{"formula": "Ag₂HgGeSSe₃", "sg": "No. 8", "case": "(010) face, t_film = 12.4 Å", "xc": "HISS", "electron affinity [eV]": 4.81}
{"formula": "IrPTe", "sg": "Pca21", "case": "(010) surface, 6.1 Å film", "xc": "HISS", "electron affinity [eV]": 3.99}
{"formula": "AlB₃P₂As₂", "sg": "No. 156", "case": "(112̄0) face, t_film = 8.4 Å", "xc": "GGA-PBEsol", "electron affinity [eV]": 4.59}
{"formula": "KGeNO", "sg": "No. 29", "case": "(100) face, t_film = 5.7 Å", "xc": "HISS+SOC", "electron affinity [eV]": 1.29}
{"formula": "CaHOAt", "sg": "C2/m", "case": "(010) surface, 6.2 Å film", "xc": "GGA-PBEsol", "electron affinity [eV]": 2.30}
{"formula": "ordered In₀.₂₅Al₀.₇₅P₀.₂₅As₀.₇₅", "sg": "No. 156", "case": "(112̄0) face, t_film = 8.1 Å", "xc": "N12", "electron affinity [eV]": 3.43}
{"formula": "cesium hexafluoroaurate(V) (CsAuF₆)", "sg": "No. 166", "case": "(112̄0) face, t_film = 12.1 Å", "xc": "r²SCAN", "electron affinity [eV]": 6.35}
{"formula": "ordered Hg₀.₄Zn₀.₆Te", "sg": "No. 8", "case": "(010) face, t_film = 4.4 Å", "xc": "GGA-PBEsol", "electron affinity [eV]": 3.45}
{"formula": "In₄HgSe₃", "sg": "No. 31", "case": "(110) face, t_film = 12.0 Å", "xc": "r²SCAN+D4", "electron affinity [eV]": 3.87}
{"formula": "ordered In₀.₇₅Ga₀.₂₅P₀.₂₅As₀.₇₅", "sg": "No. 156", "case": "(112̄0) face, t_film = 6.3 Å", "xc": "r²SCAN+D4", "electron affinity [eV]": 4.22}
{"formula": "Y₂Ge₃N₄O₃", "sg": "No. 113", "case": "(100) face, t_film = 11.7 Å", "xc": "OFR2", "electron affinity [eV]": 3.01}
{"formula": "Cs3IrF6", "sg": "C2/m", "case": "(010) surface, 6.4 Å film", "xc": "HSEsol+SOC", "electron affinity [eV]": 1.11}
{"formula": "CaAl2Te4", "sg": "P4/nbm", "case": "(100) surface, 4.0 Å film", "xc": "r²SCAN", "electron affinity [eV]": 3.29}
{"formula": "YGaN₂", "sg": "No. 156", "case": "(112̄0) face, t_film = 5.3 Å", "xc": "HSEsol", "electron affinity [eV]": 2.31}
{"formula": "Pt₃NiO₈", "case": "neutral O vacancy (next to 1 Ni and 2 Pt) in a sheet, 36 atoms per supercell", "xc": "BEEF-vdW", "electron affinity [eV]": 6.90}
{"formula": "Hf3Zr2S2Se8", "case": "sheet", "xc": "r²SCAN", "electron affinity [eV]": 5.05}
{"formula": "zinc monoxide (ZnO)", "sg": "No. 108", "case": "(110) face, t_film = 9.0 Å", "measured": "ZnO (hexagonal, P63mc): electron affinity 4.57 eV", "xc": "HSE", "electron affinity [eV]": 3.88}
{"formula": "In₂PBi", "sg": "No. 122", "case": "(110) face, t_film = 8.9 Å", "xc": "HSE", "electron affinity [eV]": 3.71}
{"formula": "Ca2PbSnO6", "case": "(010) film, about 12 Å thick (on the ordered crystal's own axes), with S for the outermost O", "xc": "HSE12", "electron affinity [eV]": 5.32}
{"formula": "Eu₂CN₂Cl₂", "sg": "No. 12", "case": "(100) face, t_film = 4.7 Å", "xc": "r²SCAN", "electron affinity [eV]": 1.66}
{"formula": "TlHfSe2Cl", "sg": "P21/m", "case": "(100) surface, 8.2 Å film", "xc": "HSE", "electron affinity [eV]": 3.65}
{"formula": "FrAt", "sg": "Pm-3m", "case": "(110) surface, 16.5 Å film", "xc": "r²SCAN", "electron affinity [eV]": 1.91}
{"formula": "AgBi₃O₄Br₂", "sg": "No. 38", "case": "(110) face, t_film = 3.9 Å", "xc": "HSE", "electron affinity [eV]": 3.51}
{"formula": "BNbO₄", "sg": "No. 216", "case": "(110) face, t_film = 5.4 Å", "xc": "LDA", "electron affinity [eV]": 5.03}